* A-type lanthanum sesquioxide, substitutional Zn on the La site (Zn_La), charge +2, spin 3/2, about C3v symmetry, nucleus: Zn with 4 O at 2.00 to 2.06 Å, part of the defect, 3.36 Å from the atom with the most spin: hybrid DFT (HSE06) (remark: a lower, rearranged state exists; the ground state is unsure) zinc-67 nuclear quadrupole coupling constant (NQCC) 19.9 MHz, electric field gradient asymmetry parameter 0.00, net spin within the atom's Voronoi cell -0.008 electrons, net s-electron spin within the atom's projector augmented-wave sphere -0.002 electrons, N_p↑ − N_p↓ in the atom's PAW sphere -0.003 electrons, N_d↑ − N_d↓ in the atom's PAW sphere 0.001 electrons
* (111) face of bare palladium, ordered monolayer of the thiol C12H26S (R-SH → RS* + ½ H2, R = dodecyl), surface density 4.36 molecules per nm², 2 in each cell: rev-vdW-DF2 (remark: this kind of calculation missed its lab check; r2SCAN+rVV10's magnetism here may be an artefact; such tilts were far too large) tail tilt ⟨θ⟩ from the surface normal 40 °
* fluorine incorporated in place of oxygen in an amorphous Ga-Zn-O network (Ga-to-Zn ratio of 1 to 1), mean across sites: DD-PBE0 + transition-state theory with r2SCAN prefactors (remark: a learned potential made the glass; not checked against measurements; a lower hop is often missed; one hop doesn't show how mobile it is) log10 of the lowest-barrier F jump rate, s⁻¹, charge state +1, T = 100 °C -8.4, log10 of the lowest-barrier F jump rate, s⁻¹, charge state +1, T = 250 °C -2.3, log10 of the lowest-barrier F jump rate, s⁻¹, charge state +1, T = 400 °C 1.2
* the reaction C6H6* → cyclo[CCHCHCHCHCH]* + H* on Si-terminated Mo5Si3(110): r2SCAN+rVV10//rev-vdW-DF2 (remark: the same calculation in rev-vdW-DF2 missed its lab check) activation energy from the adsorbed reactant 0.77 eV, transition-state energy referenced to the vapor-phase reactant 0.15 eV